Simulation summary

formula  symmetry  system  functional  remark  semilocal electron affinity [eV]  semilocal ionisation energy [eV]
Ba3ZnB5O10(PO4)  Pmn21  (111) surface  r2SCAN+rVV10  from the mean of two faces 1.4 eV apart; a learned potential puts a cut that couldn't be used 0.24 J/m² lower  1.15  6.68
Ga$_{2}$SiS (110) surface  I$\bar{4}$2d, No. 122  -  r2SCAN+rVV10  -  3.81  5.45
rhombohedral ErO₆Sm₃(213̄4) surface  R3̄, #148  -  r2SCAN  about 0.3 eV less on a face of like energy; 4f levels left out  0.57  5.16
In$_{3}$AsO$_{7}$ (011) surface  Cmcm, No. 63  -  r2SCAN+rVV10  the crystal distorts in a learned potential  5.86  7.38
Os$_{2}$Si$_{3}$ (112) surface  P$\bar{4}$c2, No. 116  -  r2SCAN+rVV10  a learned potential puts a cut that couldn't be used 0.25 J/m² lower; the crystal distorts in a learned potential  4.47  5.30
ZnGa$_{4}$As$_{4}$S (11$\bar{2}$0) surface  R3m, No. 160  -  r2SCAN+rVV10  -  4.00  5.09
ThTe$_{2}$Br$_{2}$ (001) surface  C2/m, No. 12  -  r2SCAN+rVV10  -  5.06  5.27
InAl2P3  Cc  (010) surface  r2SCAN+rVV10  -  3.87  5.77
Sr2Hf7O16  R-3  (11-23) surface  r2SCAN  -  1.70  6.72
SbSe$_{2}$ (001) surface  C2/m, No. 12  -  r2SCAN+rVV10  -  4.05  4.73
Cd4TeSe3  Pmm2  (010) surface  r2SCAN+rVV10  -  4.72  5.62
Bi$_{2}$Mg$_{4}$O$_{9}$ (0001) surface  P$\bar{3}$c1, No. 165  -  r2SCAN+rVV10  -  4.23  6.10
ScSI  Pmmn  (001) surface  r2SCAN+rVV10  -  4.48  6.38
perovskite NdLuO$_{3}$ (100) surface  -  -  r2SCAN+rVV10  about 0.3 eV more on a face of like energy; 4f levels left out  0.71  5.72
orthorhombic InS (101) surface  Pnnm, No. 58  -  r2SCAN+rVV10  -  3.94  5.35
M-type GdTaO4  C2/c  (010) surface  r2SCAN  -  3.10  7.70
Al$_{2}$Te$_{4}$O$_{11}$ (10$\bar{2}$) surface  P2$_{1}$/c, No. 14  -  r2SCAN+rVV10  -  2.54  5.72
K2NiF4-type Rb$_{2}$MnF$_{4}$ (001) surface  -  -  r2SCAN+U+rVV10  -  0.06  3.90
wurtzite-derived MgGeN$_{2}$ (010) surface  -  -  r2SCAN  -  2.61  5.93
Rb$_{2}$AgBiCl$_{6}$ (110) surface  Fm$\bar{3}$m, No. 225  -  r2SCAN+rVV10  about 1.2 eV less on a face of like energy; the crystal distorts in a learned potential  3.79  5.89
Ca$_{3}$TeO$_{6}$ (11$\bar{2}$0) surface  R$\bar{3}$, No. 148  -  r2SCAN+rVV10  from the mean of two faces 0.8 eV apart; about 1.5 eV less on a face of like energy  1.71  5.60
Sr2As2O7  C2/m  (110) surface  r2SCAN  -  1.85  6.17
TlErTe$_{2}$ (0001) surface  R$\bar{3}$m, No. 166  -  r2SCAN+rVV10  4f levels left out  2.52  3.27
Ba$_{5}$Ta$_{4}$O$_{15}$ (0001) surface  P$\bar{3}$m1, No. 164  -  r2SCAN+rVV10  -  1.58  5.16